First-principles data

| Crystal | Symmetry | Case | Functional | Remark | Result |
|---|---|---|---|---|---|
| Al2 Ga1 In1 Sb4 | Amm2, orthorhombic | point defect $\mathrm{Sn_{Ga}}$, 1 out of 4 | PET-MAD-S 1.6 (machine-learned potential) | - | ΔE$_{sub}$ 0.51 eV |
| (100) Ni2 Sc2 Sn1 surface | P4/mbm, tetragonal | film thickness 10.7 Å | PW91 | - | work function φ 2.75 eV |
| Cu4AgAl | Pm | - | DFT (PBE) | - | formation energy -0.04 eV atom⁻¹ |
| (001) Si-III surface | - | hydrogen-terminated film, 13.3 Å thick | HSE03 | - | electron affinity χ 4.00 eV |
| PtPd2 | I4/mmm | (001) surface, 11.9 Å film | DFT (PBEsol) | - | work function φ 5.18 eV |
| (100) Al2 Co1 Ni1 surface | P2$_1$, monoclinic | film thickness 9.1 Å | optB88-vdW | doubtful: it includes the strain energy of another functional's geometry | surface energy 1.99 J/m2 |
| (110) Al1 Au1 Ga1 surface | F-43m, cubic | film thickness 10.6 Å | r2SCAN+D3(BJ) | - | work function φ 4.63 eV |
| Ga1 In1 S3 | C2/m, monoclinic | - | r2SCAN meta-GGA | doubtful | orientationally averaged effective hole mass (harmonic average) 1.021 m₀ |
| Mg2 S3 Se2 Zn3 | R3m, rhombohedral | - | optB88-vdW | - | computed E$_g$^dir 1.851 eV |
| (10-10) Al2 Ga1 Li3 O6 surface | P31m, trigonal | film thickness 13.9 Å | HSE06@PBE | - | computed E$_g$^dir 3.469 eV |
| (11-20) ordered Ge$_{0.75}$Sn$_{0.25}$ surface | P3m1, trigonal | hydrogen-terminated film, 6.2 Å thick | WC | - | ionization potential 4.88 eV |
| (010) Mo2 W1 surface | Fmmm, orthorhombic | film thickness 4.4 Å | DFT (PBEsol) | - | surface energy 3.16 J/m2 |
| (100) ordered Ga$_{0.2}$Al$_{0.8}$As surface | Imm2, orthorhombic | film thickness 6.1 Å | RPBE | doubtful: it includes the strain energy of another functional's geometry | surface energy 0.66 J/m2 |
| Hf1 Si4 Ti1 W2 | Pm, monoclinic | point defect $\mathrm{Ge_{Si}}$ (site 1 of 8), 1 out of 16 | DFT (PBEsol) | - | N(E) within ~0.4 eV of E$_F$ 0.560 states/eV per atom |
| (010) orthorhombic ZnGeN$_2$ surface | Pna2$_1$, orthorhombic | film thickness 9.6 Å | DFT (PBEsol) | - | ionization potential 6.04 eV |
| sinoite (Si$_2$N$_2$O) | - | (010) surface plane, film thickness 8.3 Å | DFT (PBE) | - | surface energy 2.00 J/m2 |